Simulation summary

crystal	case	method	remark	maximum zone-center phonon frequency (no LO-TO splitting) [cm⁻¹]
C49 ZrSi$_2$	-3% biaxial strain in the (001) plane, other dimensions held	DFT (r2SCAN)	without LO-TO splitting	480